Simulation summary

An oxygen-for-nitrogen substitution (O_{N}) (site 1 of 3) in Ta₃V₂N₅ (P6̄m2) (1 out of 20) was studied in r2SCAN, where its density of states within about 0.4 eV of the Fermi energy equals 0.126 states/eV per atom.

Within PET-OMat-S (machine-learned potential), a silicon-for-phosphorus substitution (Si_{P}) in SrTiP₂O₈ (C2/c) (1 out of 8) is found to have an energy of substitution of 0.52 eV.

Within PBEsol, a selenium-for-nitrogen substitution (Se_{N}) in Zr₆NO (R3̄) (1 out of 4) is found to have a density of states within about 0.4 eV of the Fermi energy of 0.676 states/eV per atom.

the KHSe₃(001) surface (P1̄) (18.9 Å thick film) was studied in HSE06, where its calculated bandgap energy equals 1.73 eV.

Within HISS, a bismuth-for-zirconium substitution (Bi_{Zr}) in BaZrO₃ (Imma) (1 out of 8) is found to have a calculated occupied-unoccupied gap of 0.000 eV.

Within SCAN+rVV10, Rb substituting for Cs (14-fold site) in Cs3PtH5 (P4/mbm) (1 in 12) is found to have a calculated width of the largest electronic gap close to EF of 2.244 eV and a calculated occupied-unoccupied gap of 2.244 eV.

Within HISS, Pb₃O₄ (P4₂/mbc) is found to have a calculated width of the largest electronic gap close to EF of 2.683 eV and a calculated occupied-unoccupied gap of 2.683 eV. In the lab, it shows a band gap of 2.25 eV (red lead).

the CaRh₂Ge₂(100) surface (P4/nmm) (6.3 Å thick film) was studied in PET-OMat-S (machine-learned potential), where its surface formation energy equals 1.05 J m-2.

the Pd₂AsSe(001) surface (P2₁/c) (5.7 Å thick film) was studied in TM, where its workfunction equals 4.92 eV.

Within r2SCAN+D4, the BaAl₂S₄(100) surface (I422) (7.7 Å thick film) is found to have an electron affinity (EA) of 2.59 eV.

Within PET-OMat-S (machine-learned potential), ordered W₁.₅Mo₀.₅Cr (P4/mmm) is found to have a volume of 14.6 Å3/atom.

A thin film exposing the (112̄0) face of SrAgCu (~11 Å thick, outermost Ag replaced by Pd) was studied in HISS, where its calculated bandgap energy equals 0.00 eV.

Cd₆S₂SeTe₃ (Cm) was studied in OFR2, where its volume equals 29.8 Å3/atom.

A platinum-for-nickel substitution (Pt_{Ni}) in Cr₃Ni (Pm3̄n) (1 out of 8) was studied in r2SCAN, where its density of states within about 0.4 eV of the Fermi energy equals 1.321 states/eV per atom.

the CuGe(101̄0) surface (P6₃/mmc) (13.1 Å thick film) was studied in LDA (remark: doubtful: it includes the strain energy of another functional's geometry), where its surface formation energy equals 1.32 J m-2.

Within r2SCAN, the neutral carbon vacancy (V_{C}) in Cr₃GaC₂ (P6₃/mmc) (supercell size: 48 atoms) is found to have a density of states within about 0.4 eV of the Fermi energy of 0.486 states/eV per atom, a spin polarisation of the electronic states near the Fermi level of 42.36 %, a M_tot per cell of 40.83 μ_B and a largest atomic spin magnetic moment of 2.434 μ_B.

Within HSE06, the YScN₂(110) surface (I4₁/amd) (9.9 Å thick film) is found to have a calculated minimum direct band gap of 1.854 eV.

Within MACE-MPA-0 (machine-learned potential), Zr₄Cu₃ (I4/mmm) is found to have a GH of 40.80 GPa, a Young's modulus E in the Hill approximation of 108.4 GPa, a single-crystal elastic constant C11 of 155.6 GPa, a single-crystal elastic constant C12 of 74.84 GPa, a single-crystal elastic constant C13 of 92.08 GPa and a single-crystal elastic constant C33 of 123.1 GPa.

Within r2SCAN, a magnesium-for-cobalt substitution (Mg_{Co}) in Heusler NbCo₂Al (dopant: Mg, 25%) is found to have a cell parameter a of 6.064 angstrom, a mean dopant-site bond length (CN = 8) of 2.675 angstrom and a relative variation of the volume per atom of 6.931 %.

A zirconium-for-hafnium substitution (Zr_{Hf}) in CrHfAs₂ (P3̄m1) (1 out of 8) was studied in PBEsol, where its density of states within about 0.4 eV of the Fermi energy equals 0.484 states/eV per atom, its M_tot per cell equals 0.000 μ_B and its largest atomic spin magnetic moment equals 2.577 μ_B.

Within SOGGA, a thin film exposing the (101̄1) face of Ti₂Ta (~9 Å thick, outermost Ti replaced by Zr) is found to have a workfunction of 4.31 eV.

La₁₀Sn₄O₃ (I4/mmm) was studied in r2SCAN, where its cell parameter a equals 5.008 angstrom and its unit-cell edge length c equals 37.25 angstrom.

Sc₅RhAu₄ (P4/mmm) was studied in r2SCAN+SOC (remark: doubtful: it includes the strain energy of another functional's geometry), where its formation enthalpy equals -0.93 eV atom⁻¹.

AgAu₃Al₄S₂Te₆ (P1) was studied in PET-OMAD-S+D3(BJ) (machine-learned potential), where its Debye temperature from elastic wave velocities equals 169.2 K.